PET-MAD-S 1.6 (machine-learned potential) predicts that a Nb atom occupying a W lattice site in Fr2WF6 [Fm-3m, no. 225] (1-in-4 replacement) has a ΔE_sub of -3.60 eV.
BEEF-vdW gives As substituting for S (3-fold site) in U2FeS5 [C2/c] (1 in 20) (remark: doubtful: it includes the strain energy of another functional's geometry) a ΔE_sub of 1.77 eV.
SevenNet-l3i5 (machine-learned potential) gives C substituting for N in Ti2N [P-3m1] (1 in 9) a ΔE_sub of 1.72 eV.
r2SCAN meta-GGA gives a Cu atom occupying a Fe lattice site in WFePd6 [P4/mmm, no. 123] (1-in-4 replacement) a ΔE_sub of -0.58 eV.
r2SCAN+SOC predicts that a vanadium atom occupying a W lattice site in Nb3WMo4 [P4/mmm, no. 123] (1-in-4 replacement) (remark: doubtful: it includes the strain energy of another functional's geometry) has a ΔE_sub of -0.04 eV.
DFT (PBEsol) predicts that a Bi atom occupying a Sb lattice site in A15 V3Sb (1-in-8 replacement) has a ΔE_sub of 1.46 eV.
MS1 gives a Pb atom occupying a Sn lattice site in Cu2CdSnS2Se2 [C2, no. 5] (1-in-4 replacement) (remark: doubtful: it includes the strain energy of another functional's geometry) a ΔE_sub of 0.68 eV.
r2SCAN meta-GGA gives a Co atom occupying a Pd lattice site in PtPdNi3 [C2/m, no. 12] (1-in-6 replacement) a ΔE_sub of 0.07 eV.
HSE06 hybrid DFT gives an O atom occupying a S lattice site (site 2 of 2) in MgZnS2 [Pna2_1, no. 33] (1-in-16 replacement) (remark: doubtful: it includes the strain energy of another functional's geometry) a ΔE_sub of -1.16 eV.
DFT (PBEsol) gives a Nb atom occupying a Bi lattice site in MgBi2O6 [P4_2/mnm, no. 136] (1-in-8 replacement) a ΔE_sub of -6.21 eV.
HSE06 hybrid DFT gives a Mo atom occupying a Ta lattice site in TaCuGa2 [P4/mmm, no. 123] (1-in-8 replacement) a ΔE_sub of 0.69 eV.
rev-vdW-DF2 predicts that a Bi atom occupying a Si lattice site (site 5 of 6) in Ti3VSi8 [C2, no. 5] (1-in-24 replacement) (remark: doubtful: it includes the strain energy of another functional's geometry) has a ΔE_sub of 3.31 eV.
TM gives Pt substituting for Ta in wolframite InTaO4 [P2/c] (1 in 4) (remark: doubtful: it includes the strain energy of another functional's geometry) a ΔE_sub of 9.58 eV.
DFT (PBEsol) gives a Hf atom occupying a Ta lattice site in Ta4Mo5 [I4/mmm, no. 139] (1-in-12 replacement) a ΔE_sub of 0.42 eV.
rVV10 predicts that Sb substituting for Bi (site 2 of 4) in GeBi4S7 [Cm] (1 in 12) has a ΔE_sub of 0.29 eV.
r2SCAN+rVV10 gives Sn substituting for Ge (site 2 of 2) in BeZnGe2N4 [I-4] (1 in 10) a ΔE_sub of 1.11 eV.
BEEF-vdW gives Na substituting for Mg in Mg2Pb3S5 [C2/m] (1 in 6) (remark: doubtful) a ΔE_sub of 1.01 eV.
r2SCAN meta-GGA predicts that Zn substituting for Ga (next to 1 In, 2 S and 1 Se) in a sheet of In3Ga3SSe5 (1 in 9) has a ΔE_sub of 0.71 eV.
SevenNet-l3i5 (machine-learned potential) predicts that a Hf atom occupying a Sc lattice site in ScPdIn5 [P4/mmm, no. 123] (1-in-4 replacement) has a ΔE_sub of 0.84 eV.
r2SCAN+SOC gives a Si atom occupying a Sb lattice site (next to 4 Ga) in Ga3AlPSb3 [Amm2, no. 38] (1-in-12 replacement) a ΔE_sub of 0.71 eV.
r2SCAN meta-GGA gives a Pd atom occupying a Ca lattice site in scheelite-type CaMoO4 [I4_1/a, no. 88] (1-in-4 replacement) a ΔE_sub of 8.33 eV.
r2SCAN meta-GGA predicts that C substituting for P in Sc8P3S4O [R-3m] (1 in 6) has a ΔE_sub of 1.22 eV.
rSCAN predicts that Sb substituting for V in VWMoMn [F-43m] (1 in 8) (remark: doubtful: it includes the strain energy of another functional's geometry) has a ΔE_sub of -0.10 eV.
DFT (PBEsol) gives a P atom occupying a Se lattice site in CdInAlSe4 [I-4, no. 82] (1-in-20 replacement) a ΔE_sub of 2.00 eV.
r2SCAN+SOC predicts that a Ba atom occupying a La lattice site in LaIrAl6 [P4/mmm, no. 123] (1-in-4 replacement) has a ΔE_sub of 1.18 eV.
DFT (PBEsol) predicts that a Cl atom occupying an O lattice site (site 3 of 3) in CuInO3 [R3m, no. 160] (1-in-21 replacement) has a ΔE_sub of 1.51 eV.
PET-OMAD-S (machine-learned potential) gives a Sn atom occupying a Ga lattice site (site 2 of 3) in Ba2Pt3PdGa4 [C222, no. 21] (1-in-12 replacement) a ΔE_sub of 0.04 eV.
MACE-MPA-0 (machine-learned potential) predicts that a Ca atom occupying an Er lattice site in ErPd2Si2 [I4/mmm, no. 139] (1-in-5 replacement) has a ΔE_sub of 0.79 eV.
vdW-DF2 predicts that a Cd atom occupying a Pd lattice site (13-fold site) in Pd8SnAs2 [P-1, no. 2] (1-in-24 replacement) (remark: doubtful: it includes the strain energy of another functional's geometry) has a ΔE_sub of -0.29 eV.
PET-OMat-S (machine-learned potential) gives Sc substituting for Y in Y2Si2O7 [P21/m] (1 in 8) a ΔE_sub of 0.92 eV.
DFT-LDA gives a Bi atom occupying a Cu lattice site in stannite-type Cu2CdSnS4 (1-in-8 replacement) (remark: doubtful: it includes the strain energy of another functional's geometry) a ΔE_sub of 2.58 eV.
PET-OMat-S (machine-learned potential) gives As substituting for Te (site 5 of 5) in Cd4Hg2SeTe5 [P3m1] (1 in 15) a ΔE_sub of 0.91 eV.